Calculated properties

| crystal | symmetry | functional | result |
|---|---|---|---|
| GaAl3CdMgO8 | R3m | MACE-MPA-0+D3(BJ) (machine-learned potential) | polycrystalline shear modulus in the Voigt-Reuss-Hill approximation 71.68 GPa; Young's modulus (Voigt–Reuss–Hill average) 189.6 GPa; maximum phonon frequency at Γ (simulation cell) 785.5 cm^-1; mixing energy relative to MgCdGa4O8 and MgCdAl4O8 in the F-43m structure 3.608 meV atom⁻¹ |
| Hf4C3N | Pm-3m | SevenNet-0 (machine-learned potential) | polycrystalline shear modulus in the Voigt-Reuss-Hill approximation 143.6 GPa; Young's modulus (Voigt–Reuss–Hill average) 363.2 GPa; mixing energy relative to HfC and HfN in the Fm-3m structure -39.44 meV atom⁻¹; polycrystalline Poisson's ratio ν (Hill average) 0.265; polycrystalline longitudinal sound velocity 5.909 km/s; v_t (polycrystal) 3.342 km/s |
| Ga4ScYN6 | Cm | DFT (PBE) | polycrystalline shear modulus in the Voigt-Reuss-Hill approximation 63.09 GPa; Young's modulus (Voigt–Reuss–Hill average) 166.1 GPa |
| Mo3Al | Immm | EAM (force field) | polycrystalline shear modulus in the Voigt-Reuss-Hill approximation 78.29 GPa; Young's modulus (Voigt–Reuss–Hill average) 203.3 GPa; polycrystalline Poisson's ratio ν (Hill average) 0.298; polycrystalline longitudinal sound velocity 5.798 km/s; v_t (polycrystal) 3.108 km/s; Debye temperature from elastic constants 409.0 K |